Calculated properties

According to rev-vdW-DF2//r²SCAN+rVV10, the reaction Li* + F* + SiI4(g) → LiI* + SiFI3(g) at a top Li atom (originally bonded to 5 F) on LiF(100) (1.18 nm² cell) (remark: not checked against measurements) has an energy change on ligand uptake of 0.07 eV.